trigonal ordered GaSe₀.₆₂₅S₀.₃₇₅ (space group #156), +0.5% biaxial strain in the (0001) plane / r2SCAN+D3(BJ) / strain normal to the (0001) plane: -0.262 %
ZnNSe3 (space group C2/m) / DFT (LDA) / energy of formation: 0.19 eV per atom
orthorhombic Ba₂CaHf₃O₉ (space group #38), -1.2% uniaxial strain along [100] / PET-OMAD-S (machine-learned potential) / volume: 14.0 Å³ per atom
monoclinic La₂O₉V₂ (space group #12), at 2.5 GPa / DFT-PBE / density of states within about 0.4 eV of the Fermi level: 0.116 states/eV per atom